DFT results

monoclinic Cd$_{3}$Sc$_{3}$As$_{3}$SeS$_{2}$ (No. 8)
functional: r2SCAN+D3(BJ)
remark: doubtful: it includes the strain energy of another functional's geometry
energy of mixing from CdScAsS and CdScAsSe in the R3m structure: -0.161 meV/atom